r²SCAN with spin-orbit coupling run on WZ InP finished: r2SCAN Rashba coefficient αR at the valence band maximum = 0.00 eV Å, valley splitting energy at the top of the valence band with the r2SCAN meta-GGA = 0.000 meV
r²SCAN with spin-orbit coupling run on trigonal InGaTeO₆ (P312, #149) finished: r2SCAN spin splitting at the valence band maximum = 2 meV, CBM spin splitting (r2SCAN) = 0.000 meV, αR (CBM, r2SCAN) = 0.00 eV Å, valley splitting energy at the top of the valence band with the r2SCAN meta-GGA = 2 meV